Simulation summary

| crystal | symmetry | case | method | remark | γ_surf [J/m2] |
|---|---|---|---|---|---|
| SrZr2CN2(01-11) | P-3m1 | - | r2SCAN meta-GGA | - | 1.34 |
| Y6Hf12Ga4N9(100) | P-1 | - | r2SCAN meta-GGA | - | 1.99 |
| SbTe2(01-13) | P-3m1 | - | r²SCAN+D4 | - | 0.20 |
| V3Re2Os2Al | I4/mmm | (101) surface | r2SCAN meta-GGA | - | 3.44 |
| CsLaTe4(001) | P4/nbm | - | r2SCAN meta-GGA | may be polar | 0.55 |
| Ni3V2O8(100) | P21/c | - | r2SCAN meta-GGA | - | 0.51 |
| GeSeCl2(011) | Pna21 | - | r2SCAN meta-GGA | - | 0.03 |
| CuMgZn8S9I(010) | Pmc21 | - | r²SCAN+rVV10 | - | 0.12 |
| Lu2CdSe4(010) | Pnma | - | r²SCAN+rVV10 | perhaps lowered by a distortion | 0.76 |
| Nb4C3Bi2(0001) | P-3m1 | - | r2SCAN meta-GGA | - | 0.06 |
| Li7CuGa8Te16 | P-4 | (112) surface | r2SCAN meta-GGA | - | 0.36 |
| TiZnGa2(012) | Pmma | - | r2SCAN meta-GGA | - | 1.28 |
| WMoTeSe3(120) | Pmn21 | - | r2SCAN meta-GGA | - | 0.97 |
| LaGd | P63/mmc | (10-12) surface | r2SCAN meta-GGA | - | 0.82 |
| BaBeHF3(001) | Pnma | - | r2SCAN meta-GGA | - | 0.42 |
| ScInAl2O6(01-11) | P-3m1 | - | r2SCAN meta-GGA | - | 1.46 |